Calculated properties

HSE06 run on tetragonal Pd6SnTa (P4/mmm) finished: bulk elastic modulus = 187 GPa
HSE06+D3(BJ) run on monoclinic ordered MoS1.5Te0.5 (Pm) finished: bulk elastic modulus = 69 GPa
r2SCAN run on monoclinic FeMn2 (C2/c) finished: bulk elastic modulus = 315 GPa
PBEsol run on Ga4NAs2Sb (I-42m) finished: bulk elastic modulus = 81 GPa
HSE06 run on tetragonal Al3SiSr (I4mm) finished: bulk elastic modulus = 61 GPa
SevenNet-0+D3(BJ) (machine-learned potential) run on trigonal Br6LiRb2Rh (P-3m1) finished: bulk elastic modulus = 14 GPa
PET-OMAD-S+D3(BJ) (machine-learned potential) run on cubic CLiY (F-43m) finished: bulk elastic modulus = 91 GPa
PET-OMat-S (machine-learned potential) run on tetragonal Mo2PtTi3 (P4/mmm) finished: bulk elastic modulus = 175 GPa
PET-MAD-S 1.6 (machine-learned potential) run on tetragonal CaCu2ScTa (I-4m2) (remark: doubtful: it relaxed to a cell whose proportions differ from the given one's by over 8%) finished: bulk elastic modulus = 78 GPa
PBEsol run on trigonal AlO3Si (P-31m) finished: bulk elastic modulus = 157 GPa
PET-MAD-S 1.6 (machine-learned potential) run on orthorhombic ordered Ge0.3Si0.7 (Imm2) finished: bulk elastic modulus = 82 GPa
HSE06 run on hexagonal CoGeTa (P6_3mc) finished: bulk elastic modulus = 203 GPa
PBEsol run on tetragonal AgAlGeSe4 (I-4) finished: bulk elastic modulus = 36 GPa
PET-OMat-S (machine-learned potential) run on tetragonal Ca2InSn (P4/mmm) finished: bulk elastic modulus = 34 GPa
PBEsol run on orthorhombic Ag2CdS2Se2Sn (Fmm2) finished: bulk elastic modulus = 57 GPa
PET-MAD-S 1.6 (machine-learned potential) run on hexagonal C2MoSiTi2 (P-6m2) finished: bulk elastic modulus = 188 GPa
PBEsol run on monoclinic Ca2Cd3Se6Sr (C2) finished: bulk elastic modulus = 57 GPa
PET-OMat-S (machine-learned potential) run on orthorhombic ordered Ga0.8Al0.2Sb (Imm2) finished: bulk elastic modulus = 47 GPa
PBEsol run on tetragonal PdRuZn2 (P4/mmm) finished: bulk elastic modulus = 190 GPa
PBEsol run on cubic AlGeNa (F-43m) finished: bulk elastic modulus = 48 GPa
PET-MAD-S 1.6+D3(BJ) (machine-learned potential) run on tetragonal BaCs2H4 (I4/mmm) finished: bulk elastic modulus = 13 GPa
PBE0 run on tetragonal Al2As4MgSn (I-42m) finished: bulk elastic modulus = 65 GPa
PET-MAD-S 1.6 (machine-learned potential) run on tetragonal CuHfW (P4/nmm) finished: bulk elastic modulus = 161 GPa
PBEsol run on tetragonal N3V2Zr (P4/mmm) finished: bulk elastic modulus = 272 GPa
PBEsol run on rhombohedral Al3Hf2W (R-3m) finished: bulk elastic modulus = 151 GPa
r2SCAN+D3(BJ) run on monoclinic ordered AuBr1.5Cl0.5 (Pm) finished: bulk elastic modulus = 19 GPa
HSE12s run on hexagonal AsRhSr (P6_3/mmc) finished: bulk elastic modulus = 81 GPa
LDA run on ZnNbF6 (P312) finished: bulk elastic modulus = 64 GPa
MACE-MPA-0 (machine-learned potential) run on MgCu5 (Cmmm) finished: bulk elastic modulus = 107 GPa
PBEsol run on cubic AgMgSc2 (Fm-3m) finished: bulk elastic modulus = 69 GPa
r2SCAN run on monoclinic Cd3PbSe2Te2 (Cm) finished: bulk elastic modulus = 30 GPa
PET-MAD-S 1.6 (machine-learned potential) run on tetragonal Al5Ir4Pt (P4/mmm) (remark: doubtful: it relaxed to a cell whose proportions differ from the given one's by over 8%) finished: bulk elastic modulus = 195 GPa